When Mg2CdSe3 (Cmc21) (temperature: 900, bands: hse06, carriers: holes, doping: 19) is calculated with r²SCAN's bands fitted to HSE06's (with spin-orbit coupling), the E$_{CBM}$ − E$_{VBM}$ of the bands used (HSE06+SOC) is 2.85 eV. We ran r²SCAN's bands fitted to HSE06's (with spin-orbit coupling) on Sr3GaN3 (P63/m) (temperature: 900, bands: hse06, carriers: holes, doping: 19) and found that its E$_{CBM}$ − E$_{VBM}$ of the bands used (HSE06+SOC) is 1.45 eV.